Relaxed structures from a DFT study of these cases:
- an O vacancy with added 2 H near the interface of Al2O3 on In0.5Ga0.5As(110)
- an O vacancy near the interface of Al2O3 on In0.5Ga0.5As(110)

They can include metastable forms and reference structures, such as a clean host or a free molecule. Learned potentials proposed many of the starting structures, and made any amorphous part.

A periodic cell (Al60As54Ga30H6In24O89), relaxed in r2SCAN:
263
Lattice="11.849 0 0 0 12.4576 0 0.4713 -0.3127 30.4117" pbc="T T T"
As 1.639 4.12 0.123
As 1.587 8.237 0.179
As 7.344 8.245 0.157
As 1.595 12.438 0.306
As 7.795 4.103 0.396
Ga 3.063 6.205 0.472
Ga 9.054 1.867 0.641
Ga 8.87 6.424 0.643
Ga 8.921 10.004 0.725
Ga 2.74 2.089 0.847
Ga 2.702 10.305 0.794
As 7.704 12.261 0.787
H 8.503 12.272 2.075
In 0.198 4.148 2.332
In 0.24 8.241 2.431
In 6.033 8.239 2.44
In 6.087 4.189 2.462
As 10.407 6.215 2.54
In 0.14 12.378 2.492
As 4.426 2.146 2.61
As 10.462 2.052 2.621
As 4.406 6.194 2.562
As 4.38 10.287 2.578
As 10.417 10.264 2.645
In 5.818 -0.028 2.677
As 1.7 0.003 4.614
Ga 8.968 2.087 4.635
As 1.663 4.181 4.557
As 7.626 4.171 4.592
Ga 3.096 6.218 4.642
Ga 9.002 6.247 4.602
As 1.713 8.283 4.605
As 7.6 8.303 4.564
As 7.573 0.01 4.657
Ga 3.032 2.118 4.681
Ga 3.043 10.372 4.661
Ga 8.96 10.376 4.652
In 11.934 0.054 6.678
As 4.406 2.131 6.744
As 10.326 2.12 6.711
In 6.027 4.193 6.688
In 11.931 4.194 6.655
As 4.422 6.26 6.715
As 10.338 6.272 6.673
In 6.019 8.335 6.665
In 11.929 8.35 6.656
As 4.433 10.423 6.69
As 10.332 10.434 6.701
In 6.012 0.059 6.765
Ga 8.971 6.311 8.734
As 1.668 8.393 8.742
Ga 3.037 10.467 8.724
As 1.671 0.087 8.763
As 7.608 0.098 8.837
Ga 3.028 2.172 8.814
Ga 8.973 2.17 8.803
As 1.655 4.235 8.767
As 7.604 4.236 8.784
Ga 3.028 6.31 8.757
As 7.611 8.387 8.752
Ga 8.966 10.473 8.766
As 4.431 10.515 10.746
In 11.922 0.139 10.845
As 4.401 6.338 10.805
As 10.351 6.341 10.78
In 5.992 8.415 10.821
In 11.927 8.444 10.834
As 10.313 10.512 10.83
In 5.994 0.152 10.915
As 4.385 2.21 10.904
As 10.313 2.205 10.9
In 6.006 4.265 10.877
In 11.943 4.255 10.885
Ga 8.947 6.369 12.798
Ga 8.864 10.533 12.839
Ga 3.091 10.578 12.793
As 1.706 0.177 12.902
Ga 3.042 6.405 12.857
As 7.55 8.418 12.926
As 1.711 8.509 12.881
As 7.541 0.174 13.033
Ga 8.923 2.216 12.982
Ga 3.085 2.255 13.035
As 1.69 4.32 12.981
As 7.568 4.304 12.989
In 11.811 0.161 14.845
As 10.42 6.456 14.771
As 10.235 10.552 14.85
As 4.517 10.698 14.776
As 4.317 6.404 14.948
In 5.874 8.517 14.988
In 11.947 8.585 14.952
As 10.332 2.288 15.075
In 11.945 4.309 15.08
As 4.426 2.298 15.191
In 6.022 4.402 15.151
In 6.174 0.291 15.331
Ga 8.738 6.695 16.46
Ga 2.583 6.531 16.708
Ga 3.044 10.477 16.677
Ga 8.789 10.704 16.824
As 1.559 0.012 16.898
Ga 2.746 2.125 17.052
As 1.448 8.637 17.142
As 7.453 8.636 17.123
As 7.671 4.66 17.227
As 1.414 4.371 17.35
As 7.725 0.32 17.541
Ga 9.777 1.711 17.473
H 10.468 7.977 17.64
H 6.628 5.517 17.925
H 4.032 10.573 17.881
H 10.187 10.401 18.008
O 3.579 6.546 18.33
O 10.75 2.942 18.616
O 3.312 1.484 18.859
O 10.551 0.531 18.98
O 5.026 3.973 19.148
Al 10.355 7.699 19.179
Al 10.888 11.316 19.199
Al 2.115 0.074 19.27
Al 11.413 4.525 19.325
Al 3.81 5.18 19.4
O 10.233 5.869 19.363
O 5.509 12.059 19.449
O 5.097 8.955 19.485
Al 3.87 7.752 19.579
O 0.7 11.049 19.643
Al 7.016 8.575 19.677
O 8.705 7.772 19.876
Al 11.191 1.832 20.048
Al 4.092 2.568 19.996
O 7.267 10.208 20.114
Al 4.889 10.632 20.124
O 3.103 11.173 20.205
O 1.095 1.265 20.314
O 2.833 3.969 20.264
Al 6.251 3.954 20.442
O 2.333 8.249 20.369
Al 1.832 9.989 20.437
O 6.026 2.251 20.495
O 0.827 5.59 20.509
Al 8.86 6.132 20.503
O 4.51 6.405 20.531
O 11.399 8.277 20.548
Al 6.305 0.546 20.582
O 7.316 5.346 20.622
O 10.095 10.681 20.697
O 11.012 3.577 20.893
Al 0.94 7.266 21.037
O 8.021 0.313 21.103
Al 8.398 11.006 21.074
O 6.682 7.872 21.403
Al 1.76 4.476 21.561
Al 5.903 6.27 21.633
O 10.608 1.099 21.676
O 3.603 1.994 21.665
Al 1.916 1.659 21.811
O 5.426 4.426 21.944
Al 11.142 9.794 21.862
O 5.059 10.178 21.952
O 5.394 0.327 22.062
O 9.726 5.883 22.064
O 1.137 9.797 22.073
Al 8.931 1.286 22.233
Al 10.177 4.133 22.343
Al 6.517 9.266 22.502
O 8.727 3.035 22.635
O 1.223 3.078 22.572
O 7.912 10.398 22.646
O 2.662 5.347 22.779
O 0.6 6.977 22.803
O 1.435 0.37 22.949
Al 11.479 0.306 23.004
Al 4.907 1.853 22.968
Al 10.662 7.055 23.101
O 10.414 8.77 23.112
Al 4.783 11.515 23.127
O 5.217 6.497 23.219
O 11.022 11.126 23.229
Al 4.369 4.926 23.389
Al 1.947 9.56 23.646
O 8.983 0.373 23.761
O 11.165 4.31 23.78
O 2.904 8.092 23.82
O 6.471 1.833 23.946
Al 2.013 6.516 23.994
O 4.118 0.615 24.119
O 4.308 3.3 24.057
O 6.117 8.685 24.136
O 3.204 10.786 24.068
Al 7.586 3.172 24.151
Al 7.929 11.377 24.21
O 6.191 11.523 24.189
O 11.276 1.472 24.328
Al 0.546 2.914 24.322
Al 4.553 7.602 24.395
Al 2.377 0.447 24.471
Al 10.707 9.938 24.56
O 6.934 4.644 24.672
O 10.208 6.675 24.733
O 0.696 9.582 24.864
O 2.102 2.118 24.98
O 3.624 5.949 24.956
O 8.878 10.13 25.025
Al 9.687 1.261 25.173
Al 5.886 0.473 25.289
Al 11.277 5.244 25.337
O 8.855 2.811 25.355
O 0.953 6.292 25.457
Al 3.714 2.695 25.592
Al 6.587 8.456 25.848
O 7.637 0.17 25.917
O 12.135 3.732 25.898
Al 3.334 10.883 25.906
O 2.086 12.136 26.025
O 7.553 6.943 26.058
O 4.854 8.108 26.122
Al 9.3 6.947 26.231
Al 6.875 5.242 26.29
O 4.913 11.376 26.32
O 4.996 1.68 26.358
O 10.803 10.201 26.36
Al 3.815 5.519 26.678
Al 0.672 9.84 26.739
O 3.021 3.896 26.762
O 10.198 5.528 26.812
O 2.534 9.583 26.783
Al 9.018 9.984 26.827
O 10.129 1.306 26.858
O 7.142 9.727 26.942
O 5.409 5.35 27.111
Al 9.005 2.954 27.152
Al 1.217 6.728 27.198
Al 1.359 3.575 27.311
O 9.469 8.275 27.368
O 7.759 4.22 27.471
O 2.936 6.868 27.479
Al 3.764 8.473 27.514
O 12.173 8.186 27.601
Al 7.906 0.202 27.679
Al 5.753 10.634 27.702
Al 1.786 0.208 27.803
O 0.974 1.867 27.824
O 0.522 11.356 27.949
O 0.752 5.181 27.985
O 9.105 11.374 27.986
Al 4.966 1.107 28.109
Al 11.115 1.747 28.241
O 8.016 1.872 28.19
O 6.281 -0.228 28.318
O 3.403 0.448 28.281
O 10.417 3.389 28.33
Al 10.868 5.1 28.399
O 4.724 9.5 28.503
Al 10.713 8.172 28.673
Al 6.953 3.224 28.817
Al 10.755 11.396 28.792
O 5.432 2.483 29.032
O 10.535 6.515 29.386
O 10.71 0.618 29.505
O 10.614 9.742 29.522
H 4.611 5.904 29.743

A periodic cell (Al60As54Ga30H6In24O89), relaxed in r2SCAN:
263
Lattice="11.849 0 0 0 12.4576 0 0.4713 -0.3127 30.4117" pbc="T T T"
As 1.646 4.118 0.131
As 1.619 8.221 0.175
As 7.351 8.265 0.172
As 1.626 12.422 0.301
As 7.816 4.154 0.432
Ga 3.086 6.181 0.476
Ga 9.066 1.909 0.643
Ga 8.892 6.465 0.661
Ga 8.925 10.036 0.72
Ga 2.753 2.083 0.846
Ga 2.732 10.284 0.799
As 7.719 12.287 0.793
H 8.526 12.3 2.076
In 0.217 4.118 2.344
In 0.269 8.211 2.428
In 6.109 4.155 2.49
In 6.05 8.199 2.458
In 0.161 12.344 2.486
As 10.48 2.019 2.629
As 4.447 2.106 2.611
As 4.425 6.152 2.572
As 10.433 6.191 2.556
As 4.397 10.244 2.599
As 10.436 10.23 2.635
In 5.834 12.387 2.689
Ga 8.994 1.996 4.648
As 1.684 4.097 4.569
As 7.655 4.083 4.616
Ga 9.029 6.163 4.631
As 1.734 8.198 4.612
As 7.625 8.216 4.58
Ga 8.985 10.29 4.649
As 1.723 12.377 4.614
Ga 3.056 2.034 4.685
Ga 3.118 6.133 4.651
Ga 3.063 10.286 4.685
As 7.595 12.378 4.663
As 10.354 1.984 6.722
In 0.103 4.063 6.663
In 6.057 4.063 6.712
As 4.447 6.127 6.725
As 10.358 6.139 6.719
In 0.103 8.214 6.663
In 6.047 8.202 6.684
As 4.455 10.288 6.721
As 10.359 10.299 6.698
In 0.113 12.376 6.681
As 4.431 2.001 6.751
In 6.034 12.382 6.771
As 7.635 -0.088 8.838
Ga 3.05 1.997 8.819
Ga 9.004 1.983 8.815
As 1.673 4.059 8.776
As 7.64 4.052 8.809
Ga 3.052 6.128 8.765
Ga 9.004 6.132 8.806
As 1.691 8.21 8.752
As 7.644 8.206 8.771
Ga 3.065 10.282 8.765
Ga 8.998 10.293 8.764
As 1.701 12.364 8.769
In 11.95 -0.094 10.845
As 4.438 6.107 10.807
In 6.032 8.178 10.841
In 11.953 8.21 10.844
As 4.466 10.273 10.795
As 10.338 10.284 10.829
In 6.02 -0.079 10.912
As 4.416 1.98 10.902
As 10.339 1.978 10.913
In 6.038 4.037 10.893
In 11.953 4.04 10.889
As 10.354 6.123 10.899
Ga 8.872 10.283 12.825
Ga 3.091 6.11 12.86
As 1.746 8.197 12.886
Ga 3.15 10.261 12.866
As 1.764 12.32 12.889
As 7.559 -0.072 13.025
Ga 3.104 1.965 13.018
Ga 8.96 1.973 13.004
As 1.738 4.038 12.955
As 7.579 4.051 13.026
Ga 8.96 6.113 12.967
As 7.566 8.17 12.961
As 10.225 10.208 14.822
In 11.825 12.273 14.777
In 11.892 8.238 14.877
As 4.525 10.342 14.918
As 10.446 1.981 15.016
In 12.017 4.05 15.046
As 4.337 6.107 14.981
As 10.377 6.099 15.01
In 5.953 8.152 15.057
As 4.459 1.949 15.167
In 6.002 4.047 15.163
In 6.242 -0.083 15.351
Ga 2.588 6.456 16.694
Ga 2.917 10.216 16.741
As 1.67 -0.01 16.857
Ga 8.901 10.115 16.948
Ga 2.84 2.141 17.04
As 7.924 3.759 17.024
Ga 8.983 5.972 17.052
As 1.254 8.434 17.122
As 7.483 7.956 17.196
As 1.478 4.283 17.329
H 10.94 10.837 17.253
Ga 9.636 1.707 17.381
As 7.862 -0.115 17.454
H 3.784 10.276 18.056
H 10.061 9.293 18.154
H 7.167 3.906 18.331
O 3.569 6.674 18.325
Al 11.605 11.736 18.332
O 10.803 2.875 18.5
O 10.586 0.518 18.941
O 3.461 1.499 18.885
O 9.954 5.576 18.892
O 4.99 4.107 19.143
Al 11.337 4.484 19.141
Al 2.235 0.179 19.309
Al 3.792 5.322 19.411
Al 3.868 7.889 19.569
Al 7.036 8.472 19.637
O 5.164 9.07 19.586
O 8.006 9.921 19.587
O 0.865 11.21 19.593
Al 9.731 9.162 19.759
Al 11.216 1.836 19.97
Al 4.055 2.726 20.009
O 8.739 7.722 19.978
O 6.246 11.611 20.045
O 2.782 4.107 20.236
O 1.167 1.374 20.267
Al 8.99 6.082 20.289
O 2.302 8.409 20.325
O 3.227 11.334 20.28
O 5.96 2.326 20.412
Al 6.259 4.045 20.397
O 0.716 5.729 20.395
Al 4.873 10.644 20.366
O 4.513 6.538 20.526
Al 1.879 10.151 20.499
O 7.343 5.425 20.562
O 11.315 8.569 20.638
Al 8.178 11.197 20.739
Al 6.344 0.695 20.764
O 11.011 3.633 20.777
O 9.964 10.667 20.796
Al 0.795 7.428 20.881
O 8.079 0.541 21.075
O 6.658 7.982 21.406
Al 1.65 4.631 21.495
Al 5.926 6.349 21.615
O 10.692 1.199 21.662
O 3.577 2.162 21.677
Al 1.889 1.801 21.812
O 5.427 4.517 21.911
O 9.84 5.947 21.889
Al 11.148 9.989 21.929
O 5.291 0.449 22.104
O 1.179 10.031 22.116
O 4.963 10.22 22.131
Al 9.033 1.415 22.213
Al 10.231 4.22 22.257
O 7.722 10.516 22.38
O 1.169 3.211 22.541
O 8.768 3.153 22.596
Al 6.44 9.285 22.56
O 2.616 5.465 22.712
O 0.58 7.105 22.698
Al 11.49 0.435 23.042
O 1.436 0.511 22.961
Al 4.843 2.005 23.006
Al 10.641 7.179 23.005
O 5.194 6.605 23.19
O 10.438 8.902 23.171
Al 4.307 5.048 23.339
O 11.029 11.268 23.286
Al 4.771 11.646 23.258
O 8.933 0.46 23.703
O 11.153 4.402 23.733
Al 1.956 9.703 23.68
O 2.89 8.219 23.814
O 6.468 2.007 23.907
Al 1.96 6.651 23.913
Al 7.958 11.399 23.928
Al 7.633 3.328 24.103
O 4.279 3.442 24.061
O 3.189 10.941 24.133
O 4.101 0.767 24.163
O 6.123 8.761 24.191
O 6.265 11.716 24.223
Al 0.483 3.004 24.316
O 11.189 1.571 24.354
Al 4.519 7.676 24.409
Al 2.362 0.559 24.495
O 6.977 4.79 24.635
O 10.136 6.733 24.627
Al 10.72 10.058 24.578
O 3.576 6.055 24.911
O 0.704 9.712 24.896
O 8.859 10.291 24.946
O 2.068 2.236 24.974
Al 9.52 1.289 25.225
Al 6.048 0.722 25.27
O 8.85 2.938 25.344
Al 11.242 5.352 25.272
O 0.907 6.422 25.393
Al 3.697 2.797 25.59
O 12.1 3.854 25.874
Al 6.55 8.529 25.905
O 7.743 0.507 25.971
Al 3.314 11.02 25.976
O 2.06 -0.191 26.058
O 7.528 7.036 26.073
O 4.817 8.188 26.137
Al 9.28 7.053 26.156
O 5.031 1.816 26.346
Al 6.866 5.33 26.271
O 4.913 11.444 26.331
O 10.773 10.331 26.356
Al 3.779 5.625 26.638
O 2.996 4 26.747
O 10.199 5.665 26.767
O 2.513 9.708 26.834
Al 0.651 9.961 26.759
Al 8.985 10.117 26.775
O 10.108 1.432 26.876
O 7.139 9.836 26.931
O 5.378 5.438 27.044
Al 8.998 3.064 27.15
Al 1.186 6.837 27.144
Al 1.328 3.684 27.275
O 9.452 8.39 27.288
O 2.903 6.971 27.445
O 7.74 4.321 27.473
Al 3.738 8.575 27.532
O 12.146 8.293 27.581
Al 7.927 0.355 27.734
Al 5.753 10.739 27.707
Al 1.764 0.331 27.828
O 0.95 1.986 27.829
O 0.745 5.293 27.957
O 0.495 11.47 27.959
O 9.084 11.481 27.976
Al 4.97 1.227 28.093
Al 11.092 1.868 28.249
O 6.287 -0.11 28.3
O 3.395 0.59 28.266
O 8.055 2.006 28.275
O 10.411 3.52 28.32
Al 10.859 5.224 28.355
O 4.741 9.582 28.511
Al 10.666 8.267 28.623
Al 6.961 3.338 28.847
Al 10.727 11.492 28.791
O 5.441 2.59 29.031
O 10.51 6.619 29.358
O 10.697 0.721 29.51
O 10.583 9.823 29.497
H 4.633 5.877 29.744

A periodic cell (Al60As54Ga30H6In24O89), relaxed in r2SCAN:
263
Lattice="11.849 0 0 0 12.4576 0 0.4713 -0.3127 30.4117" pbc="T T T"
As 1.649 4.128 0.113
As 7.339 8.252 0.133
As 1.613 8.232 0.153
As 1.641 12.448 0.279
As 7.808 4.15 0.42
Ga 3.079 6.196 0.46
Ga 9.053 1.897 0.619
Ga 8.881 6.452 0.637
Ga 8.908 10.023 0.686
Ga 2.748 10.296 0.735
Ga 2.764 2.104 0.828
As 7.709 12.28 0.77
H 8.514 12.293 2.053
In 0.201 4.139 2.31
In 0.253 8.232 2.394
In 6.035 8.22 2.415
In 0.145 12.363 2.437
In 6.095 4.183 2.461
As 10.421 6.211 2.53
As 10.469 2.038 2.594
As 4.444 2.134 2.59
As 4.411 6.177 2.553
As 10.421 10.25 2.589
As 4.388 10.267 2.555
In 5.819 12.41 2.649
As 1.663 4.136 4.532
As 7.603 8.255 4.535
As 1.705 -0.043 4.563
As 7.574 -0.039 4.621
Ga 8.971 2.035 4.599
Ga 3.032 2.074 4.644
As 7.638 4.125 4.579
Ga 3.093 6.171 4.621
Ga 9.009 6.204 4.592
As 1.716 8.238 4.573
Ga 3.043 10.325 4.634
Ga 8.96 10.33 4.59
In 11.935 -0.027 6.619
In 11.922 4.121 6.617
In 6.014 8.255 6.632
In 11.925 8.271 6.613
As 10.334 10.355 6.624
In 6 -0.018 6.718
As 10.33 2.039 6.665
As 4.402 2.059 6.705
In 6.025 4.121 6.658
As 4.415 6.182 6.695
As 10.334 6.198 6.674
As 4.426 10.343 6.671
As 1.67 -0.021 8.705
Ga 8.968 2.054 8.74
As 1.638 4.135 8.731
As 7.609 4.127 8.748
Ga 3.013 6.205 8.731
Ga 8.968 6.207 8.745
As 1.653 8.283 8.706
As 7.605 8.276 8.717
Ga 3.028 10.352 8.71
Ga 8.957 10.361 8.665
As 7.6 -0.016 8.778
Ga 3.012 2.073 8.763
As 4.429 10.354 10.736
As 10.292 10.365 10.711
In 5.965 0.011 10.838
In 11.905 -0.018 10.765
As 4.378 2.081 10.836
As 10.304 2.066 10.825
In 5.991 4.14 10.813
In 11.914 4.136 10.838
As 4.387 6.203 10.781
As 10.306 6.209 10.839
In 5.993 8.261 10.79
In 11.908 8.295 10.79
Ga 8.808 10.389 12.678
As 1.752 -0.032 12.783
As 1.693 8.312 12.84
Ga 3.125 10.349 12.813
As 7.497 0.031 12.948
Ga 3.047 2.074 12.937
Ga 8.88 2.08 12.865
As 1.703 4.156 12.905
Ga 3.053 6.241 12.853
Ga 8.906 6.221 12.898
As 7.509 8.27 12.92
As 7.502 4.157 12.957
In 11.802 -0.056 14.63
As 10.204 10.368 14.614
As 10.383 2.095 14.832
As 10.357 6.229 14.921
In 11.862 8.391 14.852
As 4.5 10.42 14.869
In 5.833 4.128 15.038
In 11.954 4.159 14.967
As 4.267 6.253 15.01
As 4.305 2.014 15.122
In 6.007 8.271 15.122
In 6.147 0.043 15.257
Ga 2.481 6.473 16.749
Ga 2.906 10.332 16.701
Ga 9.326 10.767 16.847
As 1.412 -0.074 16.852
As 7.797 3.992 16.86
Ga 8.918 6.164 16.921
Ga 9.268 1.94 17.01
Ga 2.662 2.059 17.014
As 1.251 8.534 17.101
As 7.715 8.281 17.152
As 1.312 4.232 17.33
As 7.699 0.1 17.393
H 3.792 10.501 18.002
H 7.119 4.002 18.207
Al 11.396 11.163 18.298
O 3.484 6.626 18.366
O 10.57 2.447 18.451
O 3.38 1.425 18.829
O 9.866 5.385 18.833
H 10.831 9.492 18.766
Al 11.075 4.12 18.917
O 4.988 4.059 19.134
Al 2.162 0.059 19.252
O 10.626 0.007 19.371
Al 3.777 5.267 19.433
O 0.929 11.02 19.492
Al 3.868 7.841 19.6
Al 7.132 8.478 19.591
O 5.153 9.039 19.57
O 8.178 9.903 19.657
O 8.819 7.655 19.936
Al 11.173 1.623 20
Al 4.042 2.636 19.951
Al 9.836 9.103 19.959
O 6.313 11.501 20.113
O 2.801 4.016 20.228
H 10.454 11.886 20.158
O 1.127 1.238 20.26
Al 9.021 6 20.259
O 3.239 11.311 20.329
O 5.968 2.262 20.374
Al 6.247 3.995 20.401
O 2.334 8.389 20.407
Al 4.879 10.591 20.398
O 7.35 5.377 20.539
O 4.541 6.483 20.519
O 10.967 3.487 20.649
O 0.886 5.758 20.57
Al 1.916 10.118 20.574
Al 6.375 0.638 20.751
Al 8.157 11.124 20.87
O 11.263 8.404 20.988
O 8.106 0.482 21.113
Al 0.886 7.394 21.068
O 10 10.628 21.057
O 6.704 7.964 21.373
Al 1.742 4.583 21.534
O 3.587 2.068 21.635
Al 5.963 6.319 21.596
O 10.693 1.128 21.735
Al 1.892 1.717 21.779
O 5.469 4.474 21.929
O 9.895 5.874 21.855
O 5.334 0.39 22.105
Al 10.31 4.151 22.196
Al 11.188 9.913 22.156
O 1.206 9.995 22.197
O 4.973 10.162 22.167
Al 9.03 1.373 22.27
O 1.18 3.137 22.502
O 7.72 10.442 22.481
O 8.809 3.12 22.6
Al 6.439 9.208 22.594
O 2.683 5.383 22.798
O 0.648 7.1 22.866
O 1.448 0.46 22.974
Al 4.853 1.954 22.979
Al 10.683 7.154 22.994
Al 11.511 0.385 23.117
O 5.229 6.597 23.174
Al 4.793 11.605 23.286
Al 4.391 5.007 23.38
O 10.447 8.855 23.382
O 11.092 11.228 23.456
O 8.951 0.403 23.742
O 11.209 4.334 23.701
Al 1.981 9.64 23.77
O 6.509 1.98 23.873
O 2.937 8.169 23.898
Al 2.024 6.582 23.989
Al 7.968 11.351 24.018
O 4.122 0.727 24.149
Al 7.66 3.317 24.096
O 4.308 3.378 24.05
O 6.153 8.713 24.241
O 3.201 10.905 24.176
Al 0.518 2.956 24.307
O 6.275 11.696 24.27
O 11.206 1.543 24.39
Al 2.389 0.495 24.505
Al 4.572 7.624 24.458
O 10.144 6.616 24.6
O 6.924 4.737 24.651
Al 10.747 10.027 24.737
O 2.094 2.184 24.966
O 3.679 6.002 24.961
O 0.739 9.669 25.001
O 8.887 10.287 25.057
Al 6.106 0.745 25.248
Al 9.537 1.265 25.246
O 8.865 2.917 25.349
Al 11.277 5.292 25.256
O 0.959 6.343 25.448
Al 3.715 2.747 25.579
O 12.126 3.799 25.87
O 7.766 0.496 25.984
Al 6.581 8.481 25.96
Al 3.323 10.972 26.027
O 2.089 -0.221 26.087
O 7.553 6.979 26.074
Al 9.31 6.979 26.136
O 4.859 8.13 26.199
O 5.061 1.774 26.336
Al 6.879 5.288 26.291
O 4.925 11.331 26.381
O 10.799 10.278 26.502
O 3.025 3.947 26.748
Al 3.827 5.567 26.693
O 10.242 5.609 26.766
O 10.121 1.402 26.893
O 2.548 9.658 26.905
Al 0.697 9.9 26.852
Al 8.987 10.054 26.865
O 7.155 9.769 27.012
O 5.42 5.373 27.127
Al 9.024 3.031 27.162
Al 1.221 6.772 27.185
Al 1.352 3.636 27.273
O 9.47 8.309 27.285
O 7.781 4.297 27.474
O 2.939 6.913 27.483
O 12.176 8.223 27.622
Al 3.774 8.522 27.594
Al 7.934 0.329 27.751
O 0.973 1.947 27.841
Al 5.763 10.685 27.769
Al 1.796 0.299 27.865
O 0.77 5.228 27.982
O 0.546 11.428 28.004
O 9.078 11.457 28.009
Al 5.001 1.195 28.09
O 6.302 -0.144 28.317
O 3.432 0.563 28.27
Al 11.117 1.829 28.262
O 8.06 1.984 28.281
O 10.428 3.475 28.341
Al 10.882 5.174 28.361
Al 10.678 8.208 28.627
O 4.76 9.529 28.599
Al 6.968 3.328 28.837
Al 10.746 11.449 28.77
O 5.451 2.571 29.018
O 10.52 6.565 29.366
O 10.713 0.675 29.509
O 10.579 9.778 29.477
H 4.632 5.896 29.736
